Calculated properties

We ran N12-SX on Ba2OsH6 in Fm-3m and found that its calculated band gap E_g is 3.15 eV.